First-principles data

## NiPd2 (space group C2/m), Au at the Pd position (Au_Pd) (12-fold site), 1 out of 24
r²SCAN results
ΔE_sub: 0.02 eV

## CoNi3Sc4 (space group P4/mmm), (1 1 0)-oriented surface, 8.8 Å thick film
HSE06 results
remark: doubtful
vacuum work function: 3.68 eV

## Cs2GeSeTe (space group P21/m), (0 1 0)-oriented surface, 4.4 Å thick film
PBEsol results
electron affinity χ: 1.74 eV

## Co2Sc3Zr2 (space group C2/m), (0 0 1)-oriented surface, 22.3 Å thick film
HSE06 results
vacuum work function: 2.72 eV